DFT results

## Y2PtGe (P21/m)
GGA-PBEsol results
bulk elastic modulus: 97 GPa

## monoclinic Bi$_{3}$SbSe$_{6}$ (No. 11)
r2SCAN+D4 results
bulk elastic modulus: 29 GPa

## Sr2Zn3As2O2 (I4/mmm)
r²SCAN results
bulk elastic modulus: 75 GPa

## rhombohedral Cr$_{4}$V$_{3}$ (No. 160), no spin
r²SCAN results
bulk elastic modulus: 241 GPa

## orthorhombic AgLuSe$_{2}$ (No. 19)
r2SCAN+rVV10 results
bulk elastic modulus: 62 GPa

## CuCrAs2S6 (C2/c)
r2SCAN+rVV10 results
bulk elastic modulus: 34 GPa

## cubic AgCoHf$_{4}$ (No. 216)
GGA-PBEsol results
bulk elastic modulus: 134 GPa

## Ag2ZrF7 (C2/c)
r2SCAN+rVV10 results
bulk elastic modulus: 89 GPa